Computed values

| Crystal | Symmetry | Functional | V/N [Å³/atom] |
|---|---|---|---|
| InGa5As6 | P31m | AM05 | 23.6 |